We ran PET-OMat-S (machine-learned potential) on AlNi<sub>2</sub>Pd (P4/mmm) (-1% strain applied along the [001] axis) and found that its strain energy is 0.482 meV/atom and its axial stress under uniaxial loading (tensile positive) is -1.231 GPa.
We ran TASK on Cs<sub>2</sub>F<sub>4</sub>Zn (I4/mmm) and found that its average electron effective mass is 0.56 m_0.
When Pd<sub>3</sub>S<sub>3</sub>Se<sub>2</sub>Te (Cm) (in the unit cell of Pt<sub>3</sub>TeS<sub>3</sub>Se<sub>2</sub>) is calculated with r2SCAN+D3(BJ), the nearest-neighbor distance averaged over all atoms is 2.475 Å and the mean distance d<sub>avg</sub> of the 6 nearest atoms from the Pd site is 2.498 Å.
We ran r2SCAN+rVV10 on CrMn<sub>3</sub>Mo<sub>2</sub> (R-3m) (remark: doubtful: the reference from which the result counts may be unsound) and found that its ΔH<sub>f</sub> is 0.21 eV per atom.